DFT-PBEsol gives WGe2 (space group I4/mmm) a N(E) within ~0.2 eV of E_F of 0.284 states/eV per atom, a Fermi-surface average of v_F of 4.633 10⁵ m/s and a ΔE relative to P6222 of -87.67 meV per atom.
DFT-PBEsol gives TiNb6Ga (space group Amm2) a N(E) within ~0.2 eV of E_F of 1.059 states/eV per atom.
DFT-r2SCAN gives Li3AuZn (space group C2/c) a N(E) within ~0.2 eV of E_F of 0.295 states/eV per atom.
rev-vdW-DF2 predicts that GaAlPBi (space group Pmn2_1) has a N(E) within ~0.2 eV of E_F of 0.071 states/eV per atom.
DFT-PBEsol gives Sn2O (space group P4_2/mnm) a N(E) within ~0.2 eV of E_F of 0.414 states/eV per atom.
r2SCAN+SOC gives ordered LaLiHf0.5Zr0.5Pt2 (space group C222) a N(E) within ~0.2 eV of E_F of 0.628 states/eV per atom.
DFT-HSE06 predicts that ScRhSnAl4 (space group P4/mmm) (-0.5% equibiaxial strain in (100)) has a N(E) within ~0.2 eV of E_F of 0.251 states/eV per atom, a total energy per atom referenced to zero strain of 0.617 meV per atom and a ⟨σ_∥⟩ (tension positive) of -1.138 GPa.
vdW-DF2 gives MnFeCo2Ni (space group Fmm2) (+2.4% biaxial strain in the (001) plane) a N(E) within ~0.2 eV of E_F of 1.534 states/eV per atom, an electron spin polarization in an energy window around E_F of -19.71 % and a maximum local spin moment of 2.104 μ_B.
MS0 predicts that Au6InSb (space group Pmm2) (remark: doubtful: the k-mesh, or the interpolation on it, may be too coarse) has a N(E) within ~0.2 eV of E_F of 0.298 states/eV per atom.
HSEsol+SOC predicts that SnZrMoS6 (space group P3m1) has a N(E) within ~0.2 eV of E_F of 0.173 states/eV per atom.
DFT-r2SCAN predicts that ordered In0.5Al0.5Se (space group R-3m) has a N(E) within ~0.2 eV of E_F of 0.067 states/eV per atom, a Hill-averaged shear modulus G_H of 23.86 GPa, a VRH Young's modulus of 62.04 GPa, an elastic modulus C11 of 96.88 GPa, an elastic modulus C12 of 32.18 GPa and an elastic modulus C13 of 29.05 GPa.
DFT-HSE06 gives Zr3CrAl2C2 (space group P3m1) a N(E) within ~0.2 eV of E_F of 0.232 states/eV per atom, an electron spin polarization in an energy window around E_F of -7.99 % and a maximum local spin moment of 2.534 μ_B.
DFT-PBEsol gives ordered Fe2NiIn0.5Ga0.5 (space group P-4m2) a N(E) within ~0.2 eV of E_F of 0.584 states/eV per atom, an electron spin polarization in an energy window around E_F of -16.68 % and a maximum local spin moment of 2.665 μ_B.
DFT-HSE06 predicts that Ga3Sb2 (space group R-3m) has a N(E) within ~0.2 eV of E_F of 0.424 states/eV per atom.
BEEF-vdW gives TiWNiAl5 (space group P2) a N(E) within ~0.2 eV of E_F of 0.616 states/eV per atom.
DFT-HSE06 gives PdNiSn (space group P-62m) (remark: doubtful) a N(E) within ~0.2 eV of E_F of 0.259 states/eV per atom.
EV93 gives Co3PtCu (space group R3m) (at 10 GPa) a N(E) within ~0.2 eV of E_F of 0.836 states/eV per atom, an electron spin polarization in an energy window around E_F of -64.75 % and a maximum local spin moment of 1.788 μ_B.
DFT-PBEsol gives Sn2Se (space group P6_3/mmc) (remark: doubtful) a N(E) within ~0.2 eV of E_F of 0.398 states/eV per atom.
optB88-vdW gives MnGaGe (space group P4/nmm) (+2% biaxial strain in the (001) plane) a N(E) within ~0.2 eV of E_F of 0.726 states/eV per atom, an electron spin polarization in an energy window around E_F of -60.72 % and a maximum local spin moment of 1.682 μ_B. Measurements on unstrained MnGaGe (Cu2Sb type, P4/nmm) find an ordered moment of 1.66 μB (for Mn, M(I) site).
DFT-PBEsol gives NbFeBC (space group P4/nmm) a N(E) within ~0.2 eV of E_F of 0.518 states/eV per atom, an electron spin polarization in an energy window around E_F of -15.28 %, a maximum local spin moment of 1.538 μ_B, an E_MCA (positive: easy axis, negative: easy plane) of 0.091 meV per atom, an E_MCA/V (easy axis positive) of 1.506 MJ/m³ and an orbital moment of the most magnetic element of 0.037 μ_B.
WC predicts that TiMoAs2 (space group Pmc2_1) (uniaxial strain ∥ [001]: -1%) has a N(E) within ~0.2 eV of E_F of 0.447 states/eV per atom.
v2-sregTM gives YFe2GeP (space group I4mm) a N(E) within ~0.2 eV of E_F of 0.545 states/eV per atom.
optB88-vdW predicts that Rb2LiCdF6 (space group Fm-3m) (+0.5% equibiaxial strain in (001)) has a N(E) within ~0.2 eV of E_F of 0.871 states/eV per atom, a total energy per atom referenced to zero strain of 0.272 meV per atom and a ⟨σ_∥⟩ (tension positive) of 0.401 GPa.
DFT-PBEsol predicts that BeSn2ZnTe4 (space group C2/m) (-3% (001) biaxial strain, out-of-plane dimension fixed) has a N(E) within ~0.2 eV of E_F of 0.288 states/eV per atom and a ⟨σ_∥⟩ (tension positive) of -4.109 GPa.
DFT-HSE06 predicts that Pd8Al (space group I4/mmm) has a N(E) within ~0.2 eV of E_F of 0.702 states/eV per atom.
AM05 gives MoP2 (space group Cmc21) (+1.6% biaxial strain in the (001) plane) a N(E) within ~0.2 eV of E_F of 0.189 states/eV per atom.
DFT-PBEsol predicts that Mg4PtPd2Ag (space group R-3m) has a N(E) within ~0.2 eV of E_F of 0.362 states/eV per atom.
BLYP predicts that La3IrNi2Pb3 (space group P-62m) (-2.25% (0001) biaxial strain, out-of-plane dimension fixed) has a N(E) within ~0.2 eV of E_F of 0.492 states/eV per atom.
DFT-r2SCAN gives PtAgCu6 (space group P4/mmm) (remark: doubtful) a N(E) within ~0.2 eV of E_F of 0.265 states/eV per atom.
DFT-r2SCAN gives Y6NiGe2 (space group P-62m) (-1% equibiaxial strain in (10-10)) a N(E) within ~0.2 eV of E_F of 1.325 states/eV per atom, a total energy per atom referenced to zero strain of 1.208 meV per atom and a ⟨σ_∥⟩ (tension positive) of -0.735 GPa.
DFT (LDA) predicts that delta-WN (uniaxial strain ∥ [0001]: +4.5%) has a N(E) within ~0.2 eV of E_F of 0.521 states/eV per atom, a Fermi-surface average of v_F of 7.201 10⁵ m/s, a total energy per atom referenced to zero strain of 32.73 meV per atom and a uniaxial normal stress (compression negative) of 24.69 GPa.
DFT-PBEsol predicts that InGa2 (space group I4/mmm) (uniaxial strain ∥ [100]: +2%) (remark: doubtful: the k-mesh, or the interpolation on it, may be too coarse) has a N(E) within ~0.2 eV of E_F of 0.382 states/eV per atom, a Fermi-surface average of v_F of 12.12 10⁵ m/s, a total energy per atom referenced to zero strain of 1.381 meV per atom and a uniaxial normal stress (compression negative) of 0.703 GPa.